r2SCAN molecular dynamics gives the recoil ejection of Cl from the surface of β-Si3N4(0001) with 6.0 Cl and 6.0 NH per nm² (kick along the outward normal to the Cl atom, which has 1 Cl-Si bond to the surface and is outermost, 1.50 nm² cell at 0 K, one trajectory after a recoil of 5.867 eV) (remark: the fragment may still share charge with the slab where its flight was stopped) a magnetic moment within the Cl's atomic spheres (at 10.3 fs) of 0.00 μB, a magnetic moment within the Cl's atomic spheres (at 20.8 fs) of 0.00 μB, a magnetic moment within the Cl's atomic spheres (at 32.8 fs) of 0.00 μB, a magnetic moment within the Cl's atomic spheres (at 46.3 fs) of 0.00 μB and a magnetic moment within the Cl's atomic spheres (at 64.3 fs) of 0.31 μB.